DFT results

Calculations on Mg on the Si site at the (011) twin boundary in MnP-type NiSi (Si substitutional site, 2.0 Å off the boundary plane, 1 solute/0.66 nm²) with DFT (r2SCAN) (remark: not checked against measurements) yield an E_seg vs. substitutional solute in bulk NiSi (E_seg < 0: segregation favored) of 0.18 eV.